DFT results

| Crystal | Symmetry | System | Functional | Remark | Result |
|---|---|---|---|---|---|
| m-HfO2 | - | Nb(Hf)–Si(Hf), spin state with total moment 1 μB for defect charge 0 and 2 μB for defect charge -1, metastable form of the defect at charge 0 | DD-r2SCAN | from an extrapolated curve; such barriers missed their lab check, and real ones can be far lower | classical capture barrier from the configuration-coordinate curves (electron capture at charge 0) 0.27 eV |
| bixbyite In2O3 | Ia-3 | point defect Ga(In), lowest formation energy configuration for each q | HSEsol | not checked against measurements | relaxation volume (charge 0) -8.1 Å³; slope of the formation energy with tensile biaxial strain in the (001) plane (charge 0) 92 meV/%; slope of the formation energy with tensile strain under uniaxial stress along [110] (charge 0, minimum over orientations) 23 meV/%; slope of the formation energy with tensile strain under uniaxial stress along [110] (charge 0, maximum over orientations) 40 meV/% |
| amorphous 3:2:1 indium-gallium-zinc oxide | - | O atom (bonded to 2 In, 1 Ga and 1 Zn; 3.39 Å from the defect) at interstitial H (charge +1; as a hydroxyl; nearest metals Ga at 2.4 Å, In at 2.6 Å, Ga at 2.7 Å, Ga at 3.1 Å and Ga at 3.2 Å) | LAK on r2SCAN geometries | such values missed their lab check; a learned potential made the glass; includes a lasting rearrangement of the glass; the sign means little, as η is near 1 | quadrupole coupling C_Q of ¹⁷O -3.89 MHz |
| a 4-atom Mg cluster on α-cristobalite SiO2(101) with 4.9 single silanols per nm² | - | lowest form found, unreacted with the surface | r2SCAN+rVV10 | this method missed its lab check; may include a change of the surface itself | energy to detach one atom as an isolated adatom 1.17 eV |
| ZnO in the NaCl (B1) structure with 8.33% lanthanum on the metal sites and compensating metal vacancies on 4.17% of them | - | zero pressure, one Zn42La4O48 SQS | r2SCAN+rVV10 | not checked against measurements | lattice constant a 4.359 Å |
| reaction SiHCl3* → SiHCl2* + Cl* on Si-terminated tetragonal MoSi2(112) precovered with 4.0 N(CH3)2 per nm² | - | periodic surface cell of 1.24 square nanometres | harmonic transition-state theory on RPBE//rev-vdW-DF2 | the barrier may be too low, as DFT didn't follow the whole path | log10 of the backward rate constant in s⁻¹ (300 °C, per site at unit coverages) 11.2; log10 of the reaction probability per collision from the gas (300 °C, if the layer doesn't block it) -16.5 |
| N-doped m-ZrO2 (P21/c), 3.12% of anion sites substituted, with 1.56% compensating O vacancies | - | sharing the in-plane lattice of the polar phase's (001) film at -2% biaxial strain, in the orientation where its own energy is lowest, Zr32O61N2 computational cell | r2SCAN meta-GGA | not checked against measurements | energy relative to the polar Pca21 film -43.6 meV per formula unit |
| bare Ni(111) | - | ordered monolayer of C6H6O (R-OH → RO* + ½ H2, R = phenyl), 4.81 molecules per nm², 2 per cell | r2SCAN+rVV10 on rev-vdW-DF2 geometries | this kind of calculation missed its lab check; such changes were mostly too negative | change in work function on coating -1.17 eV |
| zircon-type HfSiO4 | - | point defect Ni(Hf), μ_tot(q = 0) = 2 μB, μ_tot(q = -1) = 3 μB | HISS | - | mass-weighted displacement ΔQ between the charge states (0/-1) 7.10 amu^½ Å; largest displacement of an atom between the charge states (0/-1) 1.01 Å |
| B1 MgO | - | point defect O(i), charge -2, Td symmetry, local vibrational mode: the only one, 3-fold degenerate | r2SCAN meta-GGA | its lab check passed, but had no case like this | harmonic wavenumber 831 cm-1; harmonic wavenumber (from the fewer displacements used to compare functionals) 833 cm-1; harmonic wavenumber (¹⁸O in place of ¹⁶O at the defect's O) 802 cm-1 |
| HfZrO4 | Pc | Sc(Hf)–Sc(Hf), alloy with ordered site occupancies, energetically preferred defect structure taken separately for each charge | r2SCAN meta-GGA | not checked against measurements | relaxation volume (charge 0) 3.8 Å³; slope of the formation energy with tensile biaxial strain in the (001) plane (charge 0) 2 meV/%; slope of the formation energy with tensile strain under uniaxial stress along [100] (charge 0) 52 meV/% |
| amorphous Ga2O3 | - | Ga atom (bonded to 5 O at 1.89 to 2.16 Å) (the lower in coupling of 2 such), undefected host, quenched structure no. 6 | r2SCAN meta-GGA | such values missed their lab check; a learned potential made the glass | quadrupole coupling C_Q of ⁷¹Ga -17.5 MHz; field-gradient asymmetry η 0.57 |
| a-InGaO (In:Ga = 2:1) | - | O atom (neighbours Ga at 1.93 Å (which has 4 O), In at 2.11 Å (5 O), In at 2.23 Å (5 O), In at 2.31 Å (6 O); 2.26 Å from the defect) at an O vacancy holding one H (charge +1; as H on metal; the missing O was bonded to 4 In; nearest metals In at 2.1 Å, In at 2.1 Å, In at 2.4 Å, In at 2.5 Å and Ga at 3.4 Å) | LAK on r2SCAN geometries | such values missed their lab check; a learned potential made the glass | quadrupole coupling C_Q of ¹⁷O 2.62 MHz; field-gradient asymmetry η 0.48 |
| the gas-phase oxidative addition IrH(PF3)3 + CH3OH → IrH2(CH3O)(PF3)3 | - | - | ωB97M-V//ωB97X-D3(BJ) | - | Eckart tunneling factor at the highest transition state (100 °C, singlet path) 1; Eckart tunneling factor at the highest transition state (200 °C, singlet path) 1; Eckart tunneling factor at the highest transition state (300 °C, singlet path) 1; Eckart tunneling factor at the highest transition state (400 °C, singlet path) 1 |
| cubic GaP | - | point defect Bi(Ga) | r2SCAN with HSE06 band edges | - | zero phonon line (electron capture at charge +1) 1.24 eV; relaxation energy (electron capture at charge +1) 0.22 eV; mean phonon energy (electron capture at charge +1) 37 meV; lower bound on the Huang Rhys factor (electron capture at charge +1) 5.9; classical barrier to nonradiative capture (electron capture at charge +1) 1.20 eV; emission width at 300 K (electron capture at charge +1) 0.27 eV |
| five-coordinate site of GaF3(01-12) | - | ligand transfer F* + SiCl4 → Cl* + SiFCl3, which hands Cl to a top Ga atom (originally bonded to 5 F), in-plane supercell area: 2.01 nm2 | RPBE//r2SCAN+rVV10 | not checked against measurements | energy of the most strongly bound state found (relative to the separated reactants) -0.48 eV; reaction energy (from the most strongly bound state found to the separated products) -0.11 eV |
| CuCl2(001) | - | reaction Cu* + 2 Cl* + Htfac(g) → Cu vacancy + CuCl(tfac)(g) + HCl(g) (tfac = trifluoroacetylacetonate) at a top Cu atom (originally bonded to 4 Cl), 1.67 nm² cell | rev-vdW-DF2//r2SCAN+rVV10 | r2SCAN+rVV10 missed its lab check on which materials etch; a lower magnetic state may exist; its electronic state is in doubt | overall reaction energy per atom removed 2.62 eV |
| PH3 adsorbed on Al/Cu-terminated θ-CuAl2(101) | - | - | rev-vdW-DF2 | - | shortest bond from adsorbate P to surface Cu 2.27 Å; longest P-H bond length within the adsorbate 1.43 Å |
| zinc-blende BP | F-43m | Rh on B's site | DD-RSH-CAM | - | distance from the Rh atom to its nearest neighbour, P (charge -1) 2.15 Å; displacement of the Rh atom from the lattice site (charge -1) 0.30 Å |
| SiC | F-43m | uniaxial tension along [100] superimposed on a constant hydrostatic pressure of 4 GPa, other stress components relaxed, stress and strain relative to the hydrostatic state | r2SCAN meta-GGA | - | strain enthalpy (at 30% tensile strain) 1014.5 meV/atom; strain enthalpy (at 32.5% tensile strain) 1171.2 meV/atom; strain enthalpy (at 35% tensile strain) 1330.9 meV/atom; strain enthalpy (at 37.5% tensile strain) 1489.8 meV/atom; strain enthalpy (at 40% tensile strain) 1644.1 meV/atom |
| N2O* → N2* + O* on Cp-precovered Mo(110) (2.3 Cp/nm²) | - | periodic surface cell of 1.75 square nanometres | harmonic transition-state theory on RPBE//rev-vdW-DF2 | an adsorbed state may be short-lived; it may split as it lands | log10 of the forward rate constant in s⁻¹ (200 °C) 12.9; log10 of the forward rate constant in s⁻¹ (300 °C) 12.9; log10 of the forward rate constant in s⁻¹ (400 °C) 13.0 |
| gallium-doped Si3Ge (P-4m2) containing 2.5×10²⁰ cm⁻³ of substitutional Ga_Si (0.694% of that sublattice) | - | ordered alloy host, neutral periodic dopants, site surrounded by 2 Si and 2 Ge, undoped r2SCAN lattice kept, Wyckoff site symmetry mm2, no SOC | r2SCAN meta-GGA | not checked against measurements; another form is close in energy, and other methods may prefer it | Fermi level below the valence band edge (undoped host with as many holes in rigid bands) 0.147 eV; density of states at the Fermi level (undoped host with as many holes in rigid bands) 2.9e+21 per eV per cm³ |
| wurtzite AlN | P63mc | V(N)–H(i), charge -2, Cs symmetry, local vibrational mode: the 3rd highest of 3 | r2SCAN meta-GGA | - | share of the mode's kinetic energy (on the defect's H) 0.93; angle of the motion from the c axis (for the defect's H) 21 degrees |
| rutile GeO2 | P42/mnm | Si(Ge)–H(i), charge +1, Cs symmetry, local vibrational mode: the highest of 4, mainly a stretch of O-H | r2SCAN meta-GGA | rough, as the stretch pulls hard on its neighbours | harmonic wavenumber 3334 cm-1; harmonic wavenumber (D in place of the defect's H) 2428 cm-1; harmonic wavenumber (¹⁸O in place of ¹⁶O at an O 0.99 Å from the defect's H) 3323 cm-1 |
| bare tetragonal SrTiO3(001), SrO-ended | - | ordered monolayer of the alcohol C12H26O (R-OH → RO* + H*, R = dodecyl, H* on a surface anion) | r2SCAN+rVV10 on rev-vdW-DF2 geometries | not checked against measurements; a small difference, which magnifies errors | reaction energy per added molecule (on going from 3.30 to 4.95 per nm², negative if favourable) -2.2 eV |
| Ge4SeS3 | P-1 | point defect P(S), ordered alloy, 2i site 3-fold coordinated by Ge, average bond length 2.44 Å, elemental reservoirs | HSE06 hybrid DFT | not checked against measurements | formation energy with Fermi level in mid gap 0.86 eV; most stable charge with Fermi level in mid gap -1 e; formation energy with Fermi level at valence band top (charge +1) 1.51 eV; formation energy with Fermi level at valence band top (charge 0) 1.51 eV; formation energy with Fermi level at valence band top (charge -1) 1.68 eV |
| Ta(NtBu)(NEt2)3 adsorbed on a free monolayer of WSe2 | - | molecularly adsorbed at 0.66 per nm² | RPBE-D3//r2SCAN+rVV10 | not checked against measurements | adsorption energy (negative if bound) -1.18 eV |
| Ag | Fm-3m | suspended (111)-oriented film, 1.19 nm in thickness,, 5 atomic layers thick, top surface covered by an ordered hydrogen overlayer at 6.9 atoms nm⁻² | r2SCAN meta-GGA | not checked against measurements; the adsorbed layer is unstable against desorbing as molecules | adsorption energy per H atom (against ½ H2, negative if bound, without zero-point energy) 0.13 eV |
| MoCl5 adsorbed on Ge(100)-(2×1), with one OH and one H on each dimer, and every OH on the same side of the row | - | coverage 0.78 per nm², intact | rev-vdW-DF2//r2SCAN+rVV10 | not checked against measurements; a bond of the surface opens | adsorption energy (negative if bound) -1.83 eV |
| zinc-blende SiGe | F-43m | S on Si's site, an ordered alloy, charge +1, spin 1/2, about Td symmetry, nucleus: Ge with 4 Si at 2.40 to 2.41 Å, 3.83 Å from the atom with the most spin, mean of 12 alike | r2SCAN on HSE06 geometries | the isotropic part lacks core polarization | isotropic ⁷³Ge hyperfine coupling a -7.39 MHz; axial ⁷³Ge hyperfine coupling b (A∥ = a + 2b) -0.34 MHz |
| solid Re(C6H5O)(CO)3 (C6H5O has SMILES [O-]C=C1C=CC=C1) | - | molecular solid, space group: P21/c, formula units per primitive cell: 4 | r2SCAN+rVV10//rev-vdW-DF2 | the same calculation in rev-vdW-DF2 missed its lab check on differences between like compounds | static sublimation energy (no vibrations) 118.2 kJ/mol; sublimation enthalpy at 298 K 112.2 kJ/mol |
| single W adatom on Bi-substituted Cu(111) (Bi in 1/4 of the top layer) | - | - | transition-state theory on r2SCAN+rVV10 | not checked against measurements; the adatom is metastable, as it's lower once it enters or rearranges the surface; functionals disagree on its spin; the added element's arrangement is assumed | rate per path of hopping in the easiest direction (25 °C) 62 s⁻¹; rate per path of hopping in the easiest direction (100 °C) 8800 s⁻¹; rate per path of hopping in the easiest direction (250 °C) 2.5e+06 s⁻¹; rate per path of hopping in the easiest direction (400 °C) 5.7e+07 s⁻¹ |